First-principles data

Calculations on Mo2TiCrN4 (P2/m, no. 10) with r²SCAN yield a formation energy of -0.81 eV per atom.
With GGA-PBEsol, we obtain for Li4SnSiAs4 (Amm2, no. 38) a formation energy of -0.10 eV per atom.
With PET-MAD-S 1.6 (machine-learned potential), we obtain for ordered Ti0.5Hf0.5Se2 (P-3m1, no. 164) (remark: doubtful: it includes the strain energy of another functional's geometry) a formation energy of -1.40 eV per atom.
Calculations on CdZnO2 (P3m1) with GGA-PBEsol yield a formation energy of -1.19 eV per atom.
Calculations on MgZn2Te3 (P63mc) with PBE+D3(BJ) yield a formation energy of -0.50 eV per atom.
Calculations on Cd3Ge2MgO6 (P4mm) with LAK (remark: doubtful: it includes the strain energy of another functional's geometry) yield a formation energy of -1.14 eV per atom.
With LDA, we obtain for SnSi11 (Pmm2, no. 25) (remark: doubtful: it includes the strain energy of another functional's geometry) a formation energy of 0.06 eV per atom.
Calculations on NbZrWN3 (I4mm, no. 107) with GGA-PBE yield a formation energy of -0.80 eV per atom.